First-principles data

Q: What does WC give for a neutral C_i center in δ-titanium hydride (48-site supercell)?
A: The density of electronic states g(E) within roughly 0.4 eV on either side of the Fermi level is 0.462 states/eV per atom.

Task: estimate the DFT-PBEsol result for the (10-10) surface plane of trigonal CoCu3Sn4 in P-3m1 (7.0 Å thick layer).
Answer: computed band gap 0.00 eV

Q: What does PET-OMat-S (machine-learned potential) give for monoclinic CoPtNi6Si8 in Pm?
A: The compression modulus is 171 GPa.

Measurements on Cu2O (cuprite, Pn-3m) find an electron affinity of 3.3 eV (approximate).
Q: What does DFT (LDA) give for the (1 1 1) surface plane of cuprite cuprous oxide (7.5 Å thick layer)?
A: The conduction band minimum below the vacuum level is 4.53 eV.

Task: estimate the PBE0@PBE result for a 2D form of tetragonal barium tetrafluorostannate (N = 2 layers).
Answer: computed band gap 5.07 eV

Q: What does hybrid DFT (HSE06) give for N substituting for C (next to 4 Si) in SiGeC2 in P-4m2 (1 in 16) (remark: doubtful)?
A: The total spin magnetic moment of the cell is 0.000 μB and the largest local magnetic moment (spin contribution) is 0.000 μB.

Task: estimate the SevenNet-l3i5 (machine-learned potential) result for a neutral Hg_i center in tetragonal HgBa2CuO4 in P4/mmm (relative to the pure elements, supercell of 32 atoms).
Answer: E_form 1.72 eV

Task: estimate the HSE06@PBE result for monoclinic Y2GeSiO7 in Cm.
Answer: computed maximum bandgap in the neighbourhood of the Fermi energy 6.168 eV and computed ε(lowest unoccupied) − ε(highest occupied) 6.168 eV

Q: What does DFT-PBE give for a sheet of MoS2 (under -2.4% of biaxial strain in its plane)?
A: The conduction band minimum below the vacuum level is 4.02 eV.

Q: What does WC give for P substituting for C in Na5C3N6 in Im-3m (1 in 6) (remark: doubtful)?
A: The density of electronic states g(E) within roughly 0.4 eV on either side of the Fermi level is 0.212 states/eV per atom.

Task: estimate the DFT-PBE result for the (110) surface of In in Im-3m (10.8 Å film) (remark: doubtful).
Answer: density of electronic states g(E) within roughly 0.2 eV on either side of the Fermi level 0.488 states/eV per atom

Q: What does vdW-DF-cx give for a Hf_V center in rhombohedral GaVC2 in R3m (1-in-7 replacement) (remark: doubtful: it includes the strain energy of another functional's geometry)?
A: The energy of substitution is -0.08 eV.